First-principles data

Q: What does OFR2 give for TiRhAs in P-62m?
A: The mean density of states in a window of roughly ±0.2 eV centred on E_F is 0.588 states/eV per atom.

Q: What does MGGAC give for a (101)-oriented Sc5Pt4Sn surface in #123 (slab thickness = 12.8 Å) (remark: doubtful)?
A: The mean density of states in a window of roughly ±0.2 eV centred on E_F is 0.596 states/eV per atom.

Task: estimate the HSE06 result for a (100)-oriented PtZn3 surface in #139 (slab thickness = 5.6 Å) (remark: doubtful).
Answer: mean density of states in a window of roughly ±0.2 eV centred on E_F 0.253 states/eV per atom

Task: estimate the rVV10+SOC result for a (001)-oriented NbAu2 surface in #139 (slab thickness = 6.0 Å) (remark: doubtful).
Answer: mean density of states in a window of roughly ±0.2 eV centred on E_F 1.176 states/eV per atom

Task: estimate the OFR2 result for Hf3Pt2PdZnIn2 in #38.
Answer: mean density of states in a window of roughly ±0.2 eV centred on E_F 0.294 states/eV per atom

Task: estimate the HSE06 result for a (10-10)-oriented Zr3Mn3Ge2Si surface in #189 (slab thickness = 22.7 Å).
Answer: mean density of states in a window of roughly ±0.2 eV centred on E_F 0.260 states/eV per atom, near-E_F spin polarization -4.36 % and maximum spin magnetic moment on a single atom 3.807 Bohr magnetons

Q: What does vdW-DF3-opt1 give for Pd2AuZn in #225?
A: The mean density of states in a window of roughly ±0.2 eV centred on E_F is 0.272 states/eV per atom and the mean Fermi speed is 7.483 10⁵ m/s.

Task: estimate the PBEsol result for a (10-10)-oriented Mn5Co surface in #189 (slab thickness = 11.1 Å) (remark: doubtful).
Answer: mean density of states in a window of roughly ±0.2 eV centred on E_F 1.095 states/eV per atom, near-E_F spin polarization 7.19 % and maximum spin magnetic moment on a single atom 3.309 Bohr magnetons

Task: estimate the PBEsol result for a film, in (100) orientation, of NiAgZn4 (~13 Å thick ({001} of the parent tetragonal lattice), outermost Zn replaced by Cd).
Answer: mean density of states in a window of roughly ±0.2 eV centred on E_F 0.388 states/eV per atom

Q: What does HSE12s give for Ti3Ge in Cmcm?
A: The mean density of states in a window of roughly ±0.2 eV centred on E_F is 0.479 states/eV per atom.

Q: What does LDA give for a (100)-oriented V3C surface in #59 (slab thickness = 6.2 Å)?
A: The mean density of states in a window of roughly ±0.2 eV centred on E_F is 1.165 states/eV per atom, the near-E_F spin polarization is -23.26 % and the maximum spin magnetic moment on a single atom is 1.143 Bohr magnetons.

Task: estimate the r2SCAN result for a (11-20)-oriented CoPt2O6 surface in #162 (slab thickness = 10.2 Å).
Answer: mean density of states in a window of roughly ±0.2 eV centred on E_F 0.358 states/eV per atom, near-E_F spin polarization -77.15 % and maximum spin magnetic moment on a single atom 2.772 Bohr magnetons

Task: estimate the BEEF-vdW result for Ti3Ru in #225.
Answer: mean density of states in a window of roughly ±0.2 eV centred on E_F 1.266 states/eV per atom, mean Fermi speed 2.961 10⁵ m/s, near-E_F spin polarization -15.80 % and maximum spin magnetic moment on a single atom 1.061 Bohr magnetons

Q: What does WC give for the (110) surface of Hf3Mn2Ag in P4/mmm (6.6 Å film)?
A: The mean density of states in a window of roughly ±0.2 eV centred on E_F is 1.025 states/eV per atom, the near-E_F spin polarization is -38.97 % and the maximum spin magnetic moment on a single atom is 1.989 Bohr magnetons.

Q: What does r2SCAN give for a (11-20)-oriented Sr2NiCu surface in #160 (slab thickness = 4.2 Å)?
A: The mean density of states in a window of roughly ±0.2 eV centred on E_F is 0.757 states/eV per atom.

Task: estimate the r2SCAN result for Pd (palladium).
Answer: mean density of states in a window of roughly ±0.2 eV centred on E_F 2.162 states/eV per atom and mean Fermi speed 2.928 10⁵ m/s